{"compound": "YPdAs", "space_group": "Pnma, no. 62", "system": "(100) surface, 13.9 Å slab", "method": "rev-vdW-DF2", "calculated band gap [eV]": 0.00}
{"compound": "CoNi4", "space_group": "I4/m, no. 87", "method": "r²SCAN+SOC", "electronic density of states near the Fermi level (within about 0.2 eV) [states/eV per atom]": 1.161, "highest spin magnetic moment among all atomic sites [μB]": 1.965, "largest single-atom μ_orb (magnitude) [μB]": 0.078}
{"compound": "Hf2Ti3Si4", "space_group": "P21/c, no. 14", "method": "DFT-r2SCAN", "lattice constant a [Å]": 6.784, "unit cell dimension b [Å]": 6.773, "unit-cell edge length c [Å]": 6.593, "conventional-cell β [°]": 109.1}
{"compound": "CuAlTe2", "space_group": "I-42d, no. 122", "system": "substitutional hafnium on the copper site, sublattice concentration 1/10", "method": "DFT-r2SCAN", "remark": "doubtful: the moment doesn't fit the electron count, so bands are partly filled on this k-mesh", "total spin magnetic moment of the cell [μB]": 2.79, "highest spin magnetic moment among all atomic sites [μB]": 1.057}
{"compound": "BaMg9Al3", "space_group": "P-1", "system": "neutral Al vacancy (next to 10 Mg), 26-atom cell", "method": "r²SCAN+SOC", "electronic density of states near the Fermi level (within about 0.4 eV) [states/eV per atom]": 0.382}
{"compound": "Rh14CuAl", "space_group": "P4/mmm, no. 123", "system": "neutral copper antisite on the rhodium site (site 2 of 5), supercell size: 32 atoms, reference: pure elements", "method": "N12", "remark": "doubtful: it includes the strain energy of another functional's geometry", "E_form [eV]": 0.49}
{"compound": "CaNiGa6", "space_group": "P4/mmm, no. 123", "system": "neutral vacancy on the gallium sublattice (9-fold site), supercell size: 32 atoms, reference: pure elements", "method": "MACE-MPA-0 (machine-learned potential)", "E_form [eV]": 1.14}
{"compound": "RuAlGa", "space_group": "Fdd2, no. 43", "method": "optB88-vdW", "remark": "doubtful: it includes the strain energy of another functional's geometry", "E_form [eV per atom]": -0.53}